{"compound": "tetragonal Th-Cu compound Th2Cu(101) slab", "space_group": "I4/mcm", "system": "slab thickness = 8.9 Å", "method": "r2SCAN+D3(BJ)", "density of states within about 0.2 eV of the Fermi level [states/eV per atom]": 1.213}
{"compound": "TiWC", "space_group": "P3m1", "system": "(11-20) surface, 7.5 Å film", "method": "GGA-PBEsol", "density of states within about 0.2 eV of the Fermi level [states/eV per atom]": 0.791}
{"compound": "GaBSb2", "space_group": "R3m", "method": "MS2", "density of states within about 0.2 eV of the Fermi level [states/eV per atom]": 0.037}
{"compound": "B1 InN(001) slab", "system": "slab thickness = 16.3 Å", "method": "GGA-PBEsol", "density of states within about 0.2 eV of the Fermi level [states/eV per atom]": 0.054}
{"compound": "tetragonal calcium manganese silicide (CaMnSi)", "space_group": "P4/nmm", "system": "(100) surface, slab thickness = 3.9 Å", "method": "RPBE", "density of states within about 0.2 eV of the Fermi level [states/eV per atom]": 0.692, "spin polarisation near the Fermi level [%]": -9.90, "largest spin moment on one atom [μB]": 3.394}
{"compound": "orthorhombic zirconium germanide (ZrGe2)", "space_group": "Cmcm", "system": "(010) surface, slab thickness = 22.3 Å", "method": "GGA-PBE", "density of states within about 0.2 eV of the Fermi level [states/eV per atom]": 0.298}
{"compound": "zinc blende NbN(110) slab", "system": "slab thickness = 6.7 Å", "method": "r²SCAN", "density of states within about 0.2 eV of the Fermi level [states/eV per atom]": 0.176}
{"compound": "body-centered tetragonal In", "method": "PW91", "density of states within about 0.2 eV of the Fermi level [states/eV per atom]": 0.453, "mean Fermi velocity [10⁵ m/s]": 14.53}